Crystal; Space group; Theory; Remark; E_form [eV/atom]
Ti4Zn3; P6/mmm; DFT-r2SCAN; -; -0.20
VRh4; #87; rMS-RPBEl; -; -0.27
Zn4SSeTe2; #160; PET-OMat-S (machine-learned potential); -; -0.57
Ta3PtN; Pm-3m; SevenNet-0 (machine-learned potential); -; -0.74
Pb2AlNbO6; Fm-3m; DFT-HSE06; -; -2.16
Au2HgSnS3Te; #8; r2SCAN+SOC; doubtful: it includes the strain energy of another functional's geometry; -0.15
Ta6WPt; #139; r2SCAN+D3(BJ)+SOC; -; -0.22
TiMnIrNi; #47; MACE-MPA-0 (machine-learned potential); not the ground state; -0.49